{"compound": "TiSnS4", "system": "sheet, on the lattice of ZrSnS4", "method": "optB88-vdW", "IP [eV]": 6.75}
{"compound": "O2Sn", "system": "2D form, on the lattice of PtO2", "method": "r2SCAN+rVV10", "IP [eV]": 9.02}